compound  symmetry  system  theory  result
monoclinic Ba<sub>2</sub>BiTaO<sub>6</sub>  C2/m  uniaxial strain ∥ [100]: +2%, transverse dimensions constant  rev-vdW-DF2  energy relative to the unstrained cell 4.358 meV/atom; uniaxial stress, positive in tension 4.047 GPa
trigonal ordered PtS<sub>0.2</sub>Se<sub>1.6</sub>Te<sub>0.2</sub>  P3m1  biaxially strained by +2% in the (0001) plane, cell otherwise fixed  r2SCAN+D3(BJ)  energy relative to the unstrained cell 11.94 meV/atom; mean in-plane stress, positive in tension 4.383 GPa
orthorhombic Co<sub>5</sub>Ni<sub>3</sub>Pt<sub>2</sub>  Amm2  [010]–[001] shear strain: +6.75%  EAM (force field)  energy relative to the unstrained cell 8.524 meV/atom; shear stress 3.549 GPa
TaNb2Si2  P4/mbm  +1.6% biaxial strain in the (110) plane, other dimensions held  MACE-MPA-0 (machine-learned potential)  energy relative to the unstrained cell 11.88 meV/atom; mean in-plane stress, positive in tension 7.165 GPa
trigonal Ni<sub>5</sub>Cu<sub>7</sub>  P3m1  ε<sub>biax</sub> = +1.2% in the (0001) plane  PET-OMat-S (machine-learned potential)  energy relative to the unstrained cell 3.149 meV/atom; mean in-plane stress, positive in tension 3.634 GPa
21H-silicon carbide  -  ε<sub>biax</sub> = -1% in the (0001) plane  PBEsol  energy relative to the unstrained cell 3.931 meV/atom; mean in-plane stress, positive in tension -6.210 GPa
rhombohedral Cs<sub>3</sub>K<sub>2</sub>AgSb<sub>2</sub>  R-3m  biaxially strained by -3.6% in the (10-10) plane, cell otherwise fixed  r2SCAN  energy relative to the unstrained cell 15.75 meV/atom; mean in-plane stress, positive in tension -1.758 GPa
monoclinic La<sub>2</sub>YScO<sub>6</sub>  P2<sub>1</sub>/c  ε<sub>biax</sub> = +1.6% in the (001) plane  MACE-MPA-0+D3(BJ) (machine-learned potential)  energy relative to the unstrained cell 5.801 meV/atom; mean in-plane stress, positive in tension 4.007 GPa